Simulation summary

VW₄S₈Cl₂ in No. 164 was studied in r2SCAN+rVV10, where its calculated band gap equals 0.7 eV. iron oxyhydroxide (FeO(OH)) in No. 43 was studied in r2SCAN, where its calculated band gap equals 1.1 eV. Within r2SCAN+rVV10, Sc₂ZrS₄ in No. 65 is found to have a calculated band gap of 0.0 eV. Zr₂Pt₂GaSb in No. 31 was studied in HSE06, where its calculated band gap equals 1.3 eV. Within HSE06, cadmium metaborate (CdB₂O₄) in No. 14 is found to have a calculated band gap of 5.2 eV. Rb₂CuVSe₄ in No. 70 was studied in HSE06, where its calculated band gap equals 2.0 eV. strontium hexafluorosilicate (SrSiF₆) in No. 148 was studied in r2SCAN0, where its calculated band gap equals 11.3 eV. half-Heusler LuNiBi in F-43m was studied in HSE06, where its calculated band gap equals 0.2 eV.